DFT results

rutile GeO2 (P42/mnm) doped with Zr on 4.17% of the Ge sites (1.5×10²¹ cm⁻³), regularly spaced neutral dopants, constrained to the pristine r2SCAN cell, no SO coupling / HSE06 on r2SCAN geometries (remark: not checked against measurements) / host-band free-carrier count per dopant: 0.00 / theoretical band gap E_g of the undoped host: 3.720 eV / theoretical E_g between filled and empty bands (doped supercell, sampled k-points): 3.956 eV
AlN (P63mc) with Ga on 2.78% of the Al sites (1.3×10²¹ cm⁻³), periodic array of neutral dopants, at the undoped r2SCAN lattice, no spin-orbit coupling / TASK on r2SCAN geometries (remark: not checked against measurements) / host-band free-carrier count per dopant: 0.00
InAlP2 (P-4m2) with Ge on 3.12% of the P sites (6.8×10²⁰ cm⁻³), ordered alloy, periodic array of neutral dopants, at the undoped r2SCAN lattice, no spin-orbit coupling / TASK on r2SCAN geometries (remark: not checked against measurements; one dopant per cell can't show mixed charge states) / host-band free-carrier count per dopant: 0.00
AlSb (F-43m) at 6.25% O occupancy of the Sb site (1.1×10²¹ O atoms per cm³), neutral-dopant supercell, cell held at the pristine r2SCAN+rVV10 lattice, point symmetry 3m at the site, spin-orbit coupling omitted / TASK on r2SCAN geometries (remark: not checked against measurements; one dopant per cell can't show mixed charge states) / host-band free-carrier count per dopant: 0.00
N-doped InP (F-43m, 6.1×10²⁰ cm⁻³, 3.12% of P sites substituted), periodically arranged neutral impurities, cell dimensions from r2SCAN+rVV10 for the undoped crystal, no spin-orbit interaction / HSE06 on r2SCAN geometries (remark: not checked against measurements) / host-band free-carrier count per dopant: 0.00 / theoretical band gap E_g of the undoped host: 1.397 eV / theoretical E_g between filled and empty bands (doped supercell, sampled k-points): 1.043 eV
crystalline Si3Ge (P-4m2) with 7.5×10²⁰ cm⁻³ of Pb impurities at 6.25% Ge-site occupancy, ordered alloy, periodic dopants in charge state q = 0, undoped lattice parameters from r2SCAN, w/o SOC / r2SCAN meta-GGA (remark: not checked against measurements) / host-band free-carrier count per dopant: 0.00
InGaZnO4:V (R3m, 11.1% substitution on the Ga site, [V] = 1.4×10²¹ cm⁻³), Ga and Zn ordered into separate layers, periodic C_1h impurity centers in the neutral charge state, lattice vectors from r2SCAN before doping, SOC off / HSE06 on r2SCAN geometries (remark: not checked against measurements; another form is close in energy, and other methods may prefer it; one dopant per cell can't show mixed charge states) / host-band free-carrier count per dopant: 0.00
GaAs (F-43m) at 6.25% Hf occupancy of the Ga site (1.4×10²¹ Hf atoms per cm³), regularly spaced neutral dopants, constrained to the pristine r2SCAN cell, no SO coupling / TASK on r2SCAN geometries (remark: not checked against measurements; one dopant per cell can't show mixed charge states) / host-band free-carrier count per dopant: 0.00
In2O3 in the Ia-3 structure with 1.56% substitution of In by Y (4.8×10²⁰ cm⁻³), ordered array of neutral impurities, 6 nearest-neighbor O, pure host's r2SCAN lattice, local symmetry 2, spin-orbit coupling neglected / LAK on r2SCAN geometries (remark: not checked against measurements; another form is close in energy, and other methods may prefer it) / host-band free-carrier count per dopant: 0.00
In2O3 (Ia-3) with Bi on 3.12% of the In sites (9.5×10²⁰ cm⁻³), periodic array of neutral dopants, site beside 6 O, at the undoped r2SCAN lattice, site symmetry -3, no spin-orbit coupling / r2SCAN meta-GGA (remark: not checked against measurements; another form is close in energy, and other methods may prefer it; one dopant per cell can't show mixed charge states) / host-band free-carrier count per dopant: 0.00
Al-doped GaSb (F-43m, 5.5×10²⁰ cm⁻³, 3.12% of Ga sites substituted), periodically arranged neutral impurities, cell dimensions from r2SCAN+rVV10 for the undoped crystal, no spin-orbit interaction / TASK on r2SCAN geometries (remark: not checked against measurements) / host-band free-carrier count per dopant: 0.00
B-doped GaAs (F-43m, 6.9×10²⁰ cm⁻³, 3.12% of Ga sites substituted), regularly spaced neutral dopants, constrained to the pristine r2SCAN cell, no SO coupling / HSE06 on r2SCAN geometries (remark: not checked against measurements) / host-band free-carrier count per dopant: 0.00 / theoretical band gap E_g of the undoped host: 1.304 eV / theoretical E_g between filled and empty bands (doped supercell, sampled k-points): 1.196 eV
2H-phase WS2 (P63/mmc) with 6.25% substitution of Se for S (dopant density 2.3×10²¹ cm⁻³), layered bulk, neutral dopants in a periodic supercell, undoped r2SCAN+rVV10 lattice parameters, without SOC / r2SCAN on r2SCAN+rVV10 geometries (remark: not checked against measurements) / host-band free-carrier count per dopant: 0.00